* AsH3⁺ + SiCl2 + 2e⁻ fragmentation channel of gas-phase SiCl2(AsH3) under electron impact: ωB97M-V//ωB97X-D3(BJ) (remark: not checked against measurements) thermochemical threshold energy at 0 K 9.86 eV
* Ga dangling bond with two As and one O back-bond near the Al2O3/cation-terminated In0.5Ga0.5As(001) interface, 0.4 Å into the In0.5Ga0.5As from interface 1, the upper cation-terminated (001) face of In0.5Ga0.5As against Al2O3, Fermi level at the VBM of In0.5Ga0.5As, against H2 molecules: HSE (remark: one site in one model; not checked against measurements) formation energy from the H-passivated site (charge +1) -0.05 eV, formation energy from the H-passivated site (charge 0) 0.80 eV, formation energy from the H-passivated site (charge -1) 1.74 eV
* m-ZrO2(-111) hydroxylated with 4.5 bridging OH nm⁻², reaction MoOF4 → MoOF3* + F*, 1.33 nm² supercell: rev-vdW-DF2//r2SCAN+rVV10 (remark: not checked against measurements) reaction energy (from the separated reactants to the adsorbed products) -1.43 eV
* hydroxyl-terminated α-Al2O3(0001) at a bridging OH coverage of 15.3 nm⁻², surface O atom (bonded to H and Al, and to Al of the adsorbate; donating 2 H bonds to O; 0.2 Å above the adsorbate-free surface's top heavy atom) beside the adsorbed product of the step O-H* + O-AlMe(OiPr)* → (O)2Al(OiPr)* + CH4 (earlier: AlMe2(OiPr) monomer binds at O-H and loses Me as CH4), 0.73 nm⁻² coverage: r2SCAN ΔSCF on r2SCAN+rVV10 geometries (remark: its lab check passed, but had no case like this; the product may have lower forms) core-level O 1s binding energy (from the vacuum level of the adsorbate-free surface, calibrated to one measured line) 536.33 eV, core-level O 1s binding-energy shift (relative to the substrate's own line) 2.09 eV, initial-state part of the O 1s shift (relative to the substrate's own line) 1.44 eV, final-state (screening) part of the O 1s shift (relative to the substrate's own line) 0.65 eV
* HfF4(100) + 1 HfF4 unit, added Hf atom (originally bonded to 6 F) carrying 1 Cl (the surface has 1 F fewer), 1.52 nm² surface cell: r2SCAN+rVV10 Bader charge of the Hf atom 2.81 e, outward displacement of the Hf atom 0.00 Å, length of the Hf atom's shortest bond to the surface 2.07 Å, number of the Hf atom's remaining bonds to the surface 4
* a free-standing (-111) film of 3 cation layers cut from monoclinic (P21/c) Hf0.5Zr0.5O2, Hf and Zr in alternate planes, with 4 H2O taken up on each face per 44 Å² cell: r2SCAN+rVV10 (remark: not checked against measurements) mean bond length of O bound to 3 cations (at the surface) 2.13 Å, mean Bader charge of O bound to 3 cations (at the surface) -1.32 e, mean bond length of O bound to 4 cations (at the surface) 2.19 Å, mean Bader charge of O bound to 4 cations (at the surface) -1.35 e, mean bond length of OH bound to 1 cation (at the surface) 2.16 Å, mean Bader charge of OH bound to 1 cation (at the surface) -0.69 e
* amorphous mixed oxide of indium, gallium and zinc in the atomic proportions 2:1:1, interstitial H (charge 0; as H on metal; nearest metals In at 1.9 Å, Ga at 2.5 Å, In at 3.0 Å, Zn at 3.2 Å and In at 3.3 Å): HSE06 on r2SCAN geometries (remark: not checked against measurements; a learned potential made the glass; the structure isn't a minimum in HSE06; this form is never the stable one in HSE06) standard deviation of the whole ESR pattern from In, Ga and H hyperfine splittings 75.3 mT, standard deviation of the whole ESR pattern from In, Ga and H hyperfine splittings (without the nucleus that adds most) 18.3 mT, participation ratio of the spin (as a share of a cell of about 170 atoms) 0.036
* HCO* dissociation to CH* and O* on NiSi(010) with mixed Ni/Si termination (indexed with b < a < c): optB88-vdW//rev-vdW-DF2 (remark: not checked against measurements) reaction energy (each species adsorbed separately) -1.15 eV
* Ag_Ir substitutional defect in the outermost plane of the stepped Ir(211) facet: RPBE on rescaled rev-vdW-DF2 geometries (remark: the same calculation in rev-vdW-DF2 missed its lab check on pure metals) substitution energy (Ag taken from solid Ag, Ir returned to solid Ir) -0.39 eV, segregation energy (from the like site 4.6 Å deep, negative if this site is favored) -2.03 eV
* the (-122) twin boundary in monoclinic HfO2: r²SCAN (remark: not checked against measurements) work of separation 2.41 J/m²
* 0.25 ML O(hcp)/Ru(0001)-(2×2), I atom (bonded to Ti, and to Ru of the surface) of intact adsorbed TiI4, 0.99 nm⁻² coverage: r2SCAN ΔSCF on r2SCAN+rVV10 geometries (remark: its lab check passed, but had no case like this; partly dissociated, with a bond stretched by over 18%; at best metastable, as a reacted form is lower; a bond of the surface opens) core-level I 3d5/2 binding energy (from the Fermi level, calibrated to one measured line) 619.32 eV
* AlH3Br* dissociation to AlH3* + Br* at the (110) surface of tungsten: r2SCAN+rVV10//rev-vdW-DF2 (remark: this method puts whole depositions too far uphill) reaction energy (each species adsorbed separately) -0.26 eV
* uncoated Cu2O(111) substrate, ordered monolayer of the phosphonic acid C11H25O3P (R-PO(OH)2 → RPO3H* + H*, R = undecyl, H* on a surface anion), molecular coverage 3.23 nm⁻², 1 per periodic cell: BEEF-vdW on rev-vdW-DF2 geometries (remark: not checked against measurements; a non-stoichiometric surface may be more stable; includes a rearrangement of the surface) reaction energy per molecule (from the uncoated surface and the gas, negative if favourable) -2.71 eV
* wurtzite Al0.75Sc0.25N with substitutional Zn on 18.8% of cations, charge-compensated by N vacancies on 6.25% of the N sublattice, relaxed lattice parameters and positions (zero stress), one Al27Sc12Zn9N45 SQS, no configurational averaging: GGA-PBEsol (remark: not checked against measurements) lattice constant a 3.275 Å, lattice constant c 5.049 Å
* gaseous HfBr(NMe2)2, name: bromobis(dimethylamido)hafnium: binary-encounter-Bethe (BEB) theory on Hartree-Fock orbitals with an ωB97M-V threshold (remark: not checked against measurements; Hartree-Fock's electronic state may differ from DFT's) peak total electron-impact ionization cross section 23.8 Å², electron energy at the peak of the ionization cross section 71 eV
* near-interface regular In–O bond, a-SiO2 on a-InGaZnO4, 1.8 Å into the amorphous InGaZnO4 from interface 1, total charge 0, reaction: In-O + H2 → In-H + H-O: HSE (remark: one path at one site in one model; not checked against measurements) forward barrier 0.27 eV, reverse barrier 0.14 eV, reaction energy (final less initial state) 0.13 eV
* AlN in the flat-layer P6_3/mmc-type hexagonal structure (planarity imposed), 41.7% of cation sites occupied by Sc, epitaxially strained to the (0001) plane of the wurtzite phase at -1% biaxial strain, single Al28Sc20N48 SQS: HSE06 on r2SCAN+rVV10 geometries (remark: not checked against measurements) highest filled level relative to the wurtzite film's (aligned at the anions) 1.52 eV, lowest empty level relative to the wurtzite film's (aligned at the anions) -0.86 eV
* GaEt3 adsorbed on bare Rh(111), adsorbed without dissociation, 1.01/nm²: r2SCAN+rVV10 (remark: at best metastable, as a reacted form is lower in r2SCAN+rVV10) deformation energy of the surface 0.05 eV, deformation energy of the adsorbate 0.19 eV, interaction energy of the deformed adsorbate and surface -1.28 eV, nonlocal dispersion term of the adsorption energy -0.64 eV
* SF6/α-quartz SiO2(0001) (bare, Si–O–Si-terminated), adsorbed without dissociation, 0.70/nm²: HSE06-D3//r2SCAN+rVV10 (remark: not checked against measurements) adsorption energy (negative if bound) -0.22 eV
* bare Mo(110), reaction [O]* + Mo(CO)6 → [O]Mo(CO)5* + CO at a full inhibitor layer of CF3COOH (bound by CF3COOH → C2OF3* + O* + ½ H2; 3.9 per nm²), less one molecule per cell,, 1.54 nm² cell, gas at 10 Pa: transition-state theory on optB88-vdW//r2SCAN+rVV10 (remark: not checked against measurements; no saddle was found; the products lie above the transition state; with estimated vibrations) log10 of the net rate per site in s⁻¹, ignoring competing reactions (150 °C) -5.5, log10 of the net rate per site in s⁻¹, ignoring competing reactions (250 °C) -4.1, log10 of the net rate per site in s⁻¹, ignoring competing reactions (350 °C) -3.4
* amorphous InGaZnO4 of low density (5.53 g/cm³), O atom (bonded to 2 In and 1 Ga; 3.90 Å from the defect) at interstitial H (charge -1; as H on metal; nearest metals Zn at 1.7 Å, In at 1.9 Å, Zn at 3.0 Å, Ga at 3.3 Å and Ga at 3.5 Å): LAK on r2SCAN geometries (remark: such values missed their lab check; a learned potential made the glass; usually not the lowest form at this charge) quadrupole coupling C_Q of ¹⁷O 4.63 MHz
* Zr–Os pair (neutral atoms, isolated), most stable electronic state found, E = 0 for the dissociated atoms: scalar-relativistic MP2 (remark: not checked against measurements; less sure, as one determinant describes the pair poorly) interaction energy (0.8 Å apart) 626.3 eV
* Ca-Zr codoped zincblende GaN with 4.17% and 4.17% of the cations replaced, respectively, relaxed lattice parameters and positions (zero stress), one Ga44Ca2Zr2N48 SQS, no configurational averaging: r2SCAN+rVV10 effective coordination number of N 3.9, mean bond length of N 1.957 Å
* W at the coincidence interface of Mo(110) with Ru(0001), one solute atom per 1.05 nm², matched at 15:16 surface cells, rotated by 24.7°, Ru strained by 3% and 0.9%: RPBE (remark: the same calculation in r2SCAN missed its lab check; an idealized interface, with no sites tried inside the Ru) Rice-Wang change in the work of separation per solute atom (negative if embrittling) (solute on the Ru fracture surface) 1.42 eV
* clean (100) surface of TiN, reaction [C4H10N]* + MoCl5 → Cl* + [C4H10N]MoCl4 at a full inhibitor layer of butylamine (bound by BuNH2 → C4H10N* + ½ H2; 5.6 per nm²), 1.78 nm² supercell, gas pressure 10 Pa: transition-state theory on optB88-vdW//r2SCAN+rVV10 (remark: not checked against measurements; from a constrained structure, not a true saddle; the top may be a constrained point on the way into the layer; with estimated vibrations) log10 of the reaction probability per collision (400 °C) -1.6
* InGaZnO4 (R3m) with Ti on 11.1% of the Zn sites (1.4×10²¹ cm⁻³), crystal with Ga and Zn in separate layers, periodic array of neutral dopants, at the undoped r2SCAN lattice, no spin-orbit coupling: TASK on r2SCAN geometries (remark: not checked against measurements) Fermi level above the conduction band edge (undoped host with as many electrons in rigid bands) 1.249 eV, density of states at the Fermi level (undoped host with as many electrons in rigid bands) 2.1e+21 per eV per cm³
* N(CH3)2 adsorbed on Si-terminated IrSi(011) (axes b < a < c): RPBE//rev-vdW-DF2 (remark: the same calculation in rev-vdW-DF2 missed its lab check) formation energy (against CH4(g), NH3(g) and H2(g)) 1.71 eV
* gas-phase reaction Si(nBu)Cl3 → SiCl3 + nBu: ωB97M(2)//PBE0-D3(BJ) bond dissociation enthalpy at 298 K 391.1 kJ/mol
* NH2/NH-terminated β-Si3N4(0001) with 6.0 NH2 nm⁻² and 6.0 NH nm⁻², C atom (in C4H10AlO; bonded to 3 H and C; one of 2 alike) of the adsorbed product of the step N-H* + AlMe2(OiPr) → N-AlMe(OiPr)* + CH4, 0.67 nm⁻² coverage: r2SCAN ΔSCF on r2SCAN+rVV10 geometries (remark: its lab check passed, but had no case like this; the product may have lower forms) core-level C 1s binding energy (from the vacuum level of the adsorbate-free surface, calibrated to one measured line) 288.71 eV
* P at an Al site of the [1-10] Σ9 (221) symmetric tilt grain boundary in RuAl with the CsCl structure, substitutional at the most compressed Al site, one solute per 0.80 nm²: r²SCAN (remark: not checked against measurements) segregation energy from a substitutional site in bulk RuAl (negative if bound) -0.63 eV
* amorphous In-Zn oxide (In:Zn = 1:3), O atom (of those within 4 Å) whose 1s level changes most at an O vacancy (charge +2): r2SCAN with a full core hole (remark: such values missed their lab check; a learned potential made the glass; some sites include a lasting rearrangement of the glass) onset of the O K-edge absorption (where the cross-section reaches 0.25 Mb, with 1 eV broadening, calibrated to ZnO's measured peak, mean over 16 sites) 531.48 eV, onset of the O K-edge absorption (where the cross-section reaches 0.25 Mb, with 1 eV broadening, calibrated to ZnO's measured peak, lowest of 16 sites) 530.90 eV, onset of the O K-edge absorption (where the cross-section reaches 0.25 Mb, with 1 eV broadening, calibrated to ZnO's measured peak, highest of 16 sites) 531.87 eV, scatter (1σ) of the onset of the O K-edge absorption (over 16 sites) 0.27 eV, onset of the O K-edge absorption (where the cross-section reaches 0.25 Mb, with 1 eV broadening, calibrated to ZnO's measured peak, mean over the 4 sites where it's bonded to 2 In and 2 Zn) 531.48 eV, onset of the O K-edge absorption (where the cross-section reaches 0.25 Mb, with 1 eV broadening, calibrated to ZnO's measured peak, mean over the 6 sites where it's bonded to 1 In and 3 Zn) 531.67 eV
* Si4O5N2 layer on Si(001), Si dangling bond (backed by three Si, a model of the Pb1 centre) near the interface, 1.0 Å into the Si from interface 2, total charge 0, reaction: Si-H → bare Si + H in a nearby bond: HISS + transition-state theory with a kT/h prefactor (remark: one path at one site in one model; the same calculation in HSE06 missed its lab check) log10 of the zero-point-corrected forward rate per second (at 125 °C) -21.6, log10 of the zero-point-corrected forward rate per second (at 400 °C) -7.3